Simulation summary

RPBE//r2SCAN+rVV10 run on clean ruthenium (0001) surface, tricarbonyl(1,3-cyclohexadiene)ruthenium adsorbed, 1.01 nm² cell (remark: not checked against measurements) finished: ΔE_ads for the molecularly adsorbed state (negative = stable) = -1.04 eV
r2SCAN meta-GGA run on La-doped wurtzite AlN with La on 8.33% of cation sites, (0001) film at +1% biaxial strain, one quasi-random Al44La4N48 cell, single domain (remark: not checked against measurements) finished: stress-form piezoelectric constant (e33) = 1.65 C m⁻², stress-form piezoelectric constant (e31) = -0.51 C m⁻², stress-form piezoelectric constant (e15) = -0.35 C m⁻², e31,f piezoelectric coefficient of a substrate-clamped film = -1.05 C m⁻²
rev-vdW-DF2 run on hydroxylated m-HfO₂(1̄11) (2.3 terminal OH and 2.3 μ-OH per nm²), band of the skeletal bend at C bonded to Mo and O (mixed with the skeletal bend at Mo bonded to five C and O; skeletal bend at O bonded to C and Hf; the highest in wavenumber of 3 such; 2 modes per cell) at the reacting site after the step Mo(CO)6 → Mo(CO)5* + CO, 1.3 nm² cell (remark: such values missed their lab check in r2SCAN+rVV10; the product may have lower forms) finished: intensity-weighted average harmonic wavenumber = 529 cm-1
r2SCAN+rVV10 run on α-cristobalite SiO2(101) with 4.9 single silanols per nm², etch step (*O)3Zr(OH) + HF(g) → (*O)3ZrF + H2O(g) (HF replacing OH; Zr in place of the reacting Si atom), 1.63 nm² cell (remark: not checked against measurements; a lower adsorbed state, with the proton already passed, may exist) finished: energy of adsorption before reaction (negative = favourable) = -0.72 eV
r2SCAN meta-GGA run on low-density amorphous InGaZnO₄ (5.24 g/cm³), In atom (bonded to 5 O; 2.68 Å from the defect) at interstitial H (charge -1; as a hydroxyl; nearest metals Zn at 2.5 Å, Ga at 2.5 Å, In at 2.6 Å, In at 2.7 Å and Zn at 3.0 Å) (remark: not checked against measurements; a learned potential made the glass; metals trap two of the electrons, and in HSE06 such forms are almost never as stable as charge +1; includes a lasting rearrangement of the glass; without the cell's charged background, about 0.2 eV higher per unit of positive charge; with the core hole its sign may differ) finished: In 1s XPS binding energy shift (initial-state approximation) referenced to the mean of all In sites in the defect-free film = 0.07 eV, In 1s binding energy shift without final-state effects, relative to the same atom in the absence of the defect = 0.10 eV
optB88-vdW//rev-vdW-DF2 run on B–O bond scission in BO* to give B* and O* on Al-terminated γ-TiAl(110) (remark: the same calculation in rev-vdW-DF2 missed its lab check) finished: activation energy (Ea) relative to the adsorbed reactant state = 0.88 eV
rev-vdW-DF2 run on Si(CH₃)(N(C(CH₃)(NCH₃))(CH₃)) on Ir(111) finished: net QTAIM charge on the adsorbate = 1.02 e, work function change upon adsorption at one adsorbate per 1.03 nm² = -2.06 eV, highest harmonic wavenumber of the adsorbate = 3089 cm-1
PBEsol on HSE06 geometries run on amorphous Y₂O₃ on an amorphous SiO₂ substrate, model's 17 O atoms bonded to two Y and one Si in the amorphous SiO2 in a stack (remark: atoms' shifts narrowly missed their lab check; one small model of the interface; includes this model's interface dipole) finished: average initial-state O 1s core-level shift relative to the mean binding energy inside the amorphous Y₂O₃ = 0.49 eV, lowest initial-state contribution to the oxygen 1s chemical shift from the mean peak position inside the amorphous Y₂O₃ = -0.08 eV, maximum O 1s binding-energy shift in the initial-state approximation, referenced to the mean in the amorphous Y₂O₃ interior = 0.92 eV
rev-vdW-DF2 run on (111)-oriented silicon passivated with one hydrogen atom on each topmost atom, ordered monolayer of the alkyne C10H18 (Si-H* + R-C≡CH → Si-CH=CHR*, R = octyl) (remark: this kind of calculation missed its lab check) finished: packing density with the lowest energy per molecule among 3.13, 3.91 and 5.21 = 3.91 molecules/nm²
harmonic transition-state theory on RPBE//rev-vdW-DF2 run on surface reaction SiH₂N(CH₃)₂_ads → N(CH₃)₂_ads + SiH₂_ads on C54 TiSi₂(111), Si termination finished: log10 of the forward rate constant in s⁻¹ at 200 °C = 8.0, log10 of the forward rate constant in s⁻¹ at 300 °C = 9.1, log10 of the forward rate constant in s⁻¹ at 400 °C = 9.8, base-10 logarithm of the per-site reverse rate constant in s⁻¹ at 300 °C and unit coverages = 11.7
CCSD(T)//ωB97X-D3(BJ) run on gaseous Ru(NH2)2, name: diamidoruthenium (remark: not checked against measurements; a ground state's spin is unsure) finished: IP_vert = 7.39 eV, adiabatic ionisation potential (AIP) = 7.23 eV, VEA = 0.78 eV
rev-vdW-DF2//r2SCAN+rVV10 run on bare Cu(111), reaction [C4H10O3P]* + MoO2Cl2 → Cl* + [C4H10O3P]MoO2Cl* at a full inhibitor layer of butylphosphonic acid (bound by BuPO3H2 → PC4H10O3* + ½ H2; 5.4 per nm²), less one molecule per cell,, 1.48 nm² cell (remark: not checked against measurements; the reference layer relaxed to a lower form) finished: reaction energy with the products still adsorbed, referenced to the separated reactants = -0.62 eV
PBE0-D3(BJ) run on gaseous MoF5(NHtBu) finished: permanent electric dipole moment = 5.58 D, E_HOMO = -8.66 eV, calculated HOMO–LUMO gap = 4.27 eV, ZPE = 396.4 kJ mol⁻¹, absolute entropy at 298 K (standard state) = 483 J/(mol K), harmonic wavenumber of the strongest infrared band = 726 cm-1
r2SCAN+rVV10 run on β-Si3N4(0001) with 6.0 NH2 and 6.0 NH per nm², Al atom (in C4H10Al; bonded to 2 C, and to 3 N of the surface) of the adsorbed product of the step N-H* + AlEt3 → N-AlEt2* + C2H6, coverage 0.67 per nm² (remark: the product may have lower forms) finished: shortest Al–C bond length = 2.00 Å, longest Al-C bond distance = 2.02 Å, closest Al–N contact distance to the surface = 1.91 Å, longest adsorbate–surface Al–N bond = 2.31 Å, height along the surface normal, measured from the adsorbate-free slab's topmost heavy atom = 0.3 Å
B2GP-PLYP-D3(BJ)//ωB97X-D3(BJ) run on the gas-phase dissociative ionization e⁻ + Mg(NH2)(NEtMe) → Mg(NH2)⁺ + NEtMe + 2 e⁻ (remark: not checked against measurements) finished: thermodynamic threshold energy at 0 K = 10.08 eV
RPBE//rev-vdW-DF2 run on the reaction CH3CH2CH* → CH3CH2C* + H* on Si-terminated TaSi2(10-12) finished: activation energy (Ea) relative to the adsorbed reactant state = 0.53 eV
transition-state theory on r2SCAN+rVV10 run on clean tungsten (110) surface, Si2Cl6 adsorbed on a full inhibitor layer of aniline (bound by aniline → C6H6N* + ½ H2; 2.0 per nm²), less one molecule per cell,, 1.48 nm² cell, gas at 10 Pa (remark: not checked against measurements; a better pose may have been missed; with estimated vibrations) finished: log10 θeq of the intact molecule at 400 °C, neglecting reactions = -7.8
RPBE//rev-vdW-DF2 run on *NH₃ → *NH₂ + *H on N(CH₃)₂*-precovered Mo(110), 4.5 N(CH₃)₂* nm⁻², 1.12 nm² cell (remark: the layer rearranges into a higher form than its reference, and a lower one may exist; the barrier may be too high, as the path starts above the reactants' lowest state; the reactant is unbound in this method, so this means little) finished: activation energy (Ea) relative to the adsorbed reactant state = 0.89 eV
HSE06 on r2SCAN geometries run on amorphous In-Ga-Zn oxide (In:Ga:Zn = 2:1:1), O atom (of a hydroxyl; neighbours Ga at 1.92 Å (which has 5 O), Zn at 2.03 Å (5 O), In at 2.35 Å (4 O); H at 0.975 Å; 0.98 Å from the defect) at interstitial H (charge -1; as a hydroxyl; nearest metals Ga at 2.4 Å, Zn at 2.6 Å, Ga at 2.6 Å, Ga at 2.6 Å and In at 2.9 Å) (remark: such values missed their lab check; a learned potential made the glass; the structure isn't a minimum in HSE06; metals trap two of the electrons, and in HSE06 such forms are almost never as stable as charge +1; includes a lasting rearrangement of the glass) finished: ¹⁷O quadrupolar coupling constant C_Q = -5.99 MHz, electric-field-gradient (EFG) asymmetry η = 0.45
r2SCAN-D4//ωB97X-D3(BJ) run on the gas-phase dissociative electron attachment e⁻ + AlMe2(OSiH3) → AlMe2 + SiH3O⁻ (remark: not checked against measurements) finished: thermodynamic threshold energy at 0 K = 2.56 eV
ωB97M-V/SMD//B3LYP-D4 run on oxidation by H₂O₂(aq) combined with F⁻ of the germanium-silicon bond in the Ge(SiH₃)(OH)₂-SiH₃ cluster used to model SiGe, 3 further explicit waters, etchant at 1 mol/L, its parts already together, multistep oxidation (remark: this method missed its lab check; ωB97M-V's barriers for Ge and SiGe are far above those from measured etch rates) finished: Gibbs free energy barrier at 25 °C (largest rise from the reactants or any preceding minimum) = 69.4 kJ mol⁻¹, log10 of the reaction rate per bond in 1/s from the Eyring equation at 25 °C with the preassociated etchant complex at 1 M = 0.6
HSE06-D3(BJ)//r2SCAN+rVV10 run on In₂O₃ bulk in Ia-3, etch reaction 1/2 In2O3(s) + 3 HCl(g) + 2 PMe3(g) → InCl3(PMe3)2(g) + 1.5 H2O(g) (remark: only r2SCAN+rVV10 has a lab check's verdict) finished: ΔE_rxn per atom removed (overall reaction) = -2.95 eV
HSE06 on r2SCAN geometries run on amorphous Ga-Zn oxide (Ga:Zn = 2:1), Zn atom (bonded to 4 O; to 5 O without the defect; 2.43 Å from the defect) at interstitial H (charge +1; as a hydroxyl; nearest metals Zn at 2.2 Å, Zn at 2.4 Å, Zn at 2.5 Å, Ga at 2.7 Å and Zn at 2.9 Å) (remark: such values missed their lab check; a learned potential made the glass) finished: nuclear quadrupole coupling constant C_Q of ⁶⁷Zn = -22.3 MHz
DFT (PBEsol) run on monoclinic ZrO2 in P21/c, S on O's site next to a vacancy of O, in the lowest form on its migration path (remark: a rival form or path lies close; not checked against measurements) finished: Ω_rel for q = +2 with EF at the valence-band maximum = 7.9 Å3, relaxation volume in charge state +2 with the Fermi level at the conduction band minimum = 9.8 Å3